Simulation summary

We ran RPBE//r²SCAN+rVV10 on the etch step (*O)3SiF + HCl(g) + H2O(g) → (*O)2SiClF + *OH + H2O(g) (HCl breaking the Si-O back bond, with H2O as the proton's relay) on α-cristobalite SiO2(101) with 4.9 single silanols per nm² (1.63 nm² cell) (remark: not checked against measurements; a better way to the gas may need less) and found that its desorption energy E_des of the volatile product is 0.19 eV.

We ran RPBE//r²SCAN+rVV10 on the etch step (*Si)SiF3 + HCl(g) → *SiH + SiClF3(g) (HCl breaking the last Si-Si back bond; once the site has reacted with 2 HF) on Si(100)(2×1)-H, one H atop each dimer atom (lateral cell area of 1.18 nm²) (remark: not checked against measurements; a better way to the gas may need less; other bonds change too; the product probably lies well above its usual form) and found that its ΔE_des of the gaseous product is -0.26 eV.